Simulation summary

[WC] monoclinic tungsten diphosphide: density of states within about 0.4 eV of the Fermi level = 0.317 states/eV per atom
[AM05] Au3BiInSb (P21/m): density of states within about 0.4 eV of the Fermi level = 0.418 states/eV per atom
[DFT-HSE06] AuAgSb (F-43m), neutral Sb-on-Au antisite, 24-atom cell: density of states within about 0.4 eV of the Fermi level = 0.300 states/eV per atom
[DFT-HSE06] Mg8Pt6Sc (R-3): density of states within about 0.4 eV of the Fermi level = 0.324 states/eV per atom
[OFR2] Pd3InAs (P1): density of states within about 0.4 eV of the Fermi level = 0.390 states/eV per atom
[r2SCAN+SOC] Fe2Nb8PdSb4 (C2), point defect Mo(Nb), 1-in-16 replacement: density of states within about 0.4 eV of the Fermi level = 0.720 states/eV per atom
[DFT-PBEsol] Ru2PtAl3 (Cmmm), neutral N interstitial, 24-atom cell: density of states within about 0.4 eV of the Fermi level = 0.167 states/eV per atom
[DFT (LDA)] Ga5PbPdRu5 (P1), dopants far apart: density of states within about 0.4 eV of the Fermi level = 0.551 states/eV per atom
[DFT-PBEsol] Cr3Si-type triniobium aluminide: density of states within about 0.4 eV of the Fermi level = 1.262 states/eV per atom
[SG4] HfNiSi2 (P4/nmm), point defect Fe(Ni), 1-in-8 replacement: density of states within about 0.4 eV of the Fermi level = 0.568 states/eV per atom
[DFT-PBEsol] Bi2GeRh3 (Cm): density of states within about 0.4 eV of the Fermi level = 0.532 states/eV per atom
[OFR2] Cu4Si3Sr2Zn (C222), point defect As(Si) (4-fold site), 1-in-9 replacement: density of states within about 0.4 eV of the Fermi level = 0.410 states/eV per atom